1. C54 Si2Ti (001), 6.4 Å thick: DFT-PBEsol workfunction 3.8 eV; vs experiment: Si2Ti (Fddd): work function 3.95 eV
2. B2Ta, thin film exposing the (11-20) face, about 9 Å thick, with molybdenum in place of the outermost tantalum: DFT-r2SCAN workfunction 5.3 eV